SrGaGeH (P3m1); r²SCAN; highest linear electro-optical (Pockels) coefficient 2.01 pm/V; maximum electro-optic figure of merit n³r 66.5 pm/V; largest n³r divided by the dielectric constant along the field 3.56 pm/V
chalcopyrite ZnSnAs$_{2}$; r²SCAN; Zn rms displacement ⟨u²⟩^(1/2) per Cartesian component at 0 K 4.8 pm; Zn rms displacement ⟨u²⟩^(1/2) per Cartesian component at 300 K 11.0 pm; As rms displacement ⟨u²⟩^(1/2) per Cartesian component at 0 K 4.2 pm; As rms displacement ⟨u²⟩^(1/2) per Cartesian component at 300 K 9.4 pm; Sn rms displacement ⟨u²⟩^(1/2) per Cartesian component at 0 K 3.8 pm; Sn rms displacement ⟨u²⟩^(1/2) per Cartesian component at 300 K 9.5 pm
GaNbO$_{4}$ (C2/m); r²SCAN; highest linear electro-optical (Pockels) coefficient 0.00 pm/V; maximum electro-optic figure of merit n³r 0.00 pm/V; largest n³r divided by the dielectric constant along the field 0.00 pm/V
Ho(SeO3)Cl (Pnma), at 300 K; r²SCAN; median heat-carrier speed in the most thermally conductive direction 2.1 km/s; median lifetime of heat-carrying phonons along the direction of highest thermal conductivity 6.1 ps